compound; symmetry; system; theory; remark; result
YNiCo; Imma; -; PBEsol; -; "density 7.813 g/cm³; mean distance to the nearest neighbour 2.609 Å; lattice constant a 4.883 Å; lattice constant b 5.010 Å; lattice constant c 7.177 Å; mean distance from Ni to its 6 nearest neighbours 2.505 Å"
InGaSSe; -; 2D sheet; LDA; doubtful; ionization potential 6.1 eV
WNbMo2; Fm-3m; -; r2SCAN; -; density of states within about 0.4 eV of the Fermi level 0.465 states/eV per atom
CoRhNi2Cu2; Pmm2; 1 + 1 superlattice; r2SCAN; -; net moment 0.7 μB per atom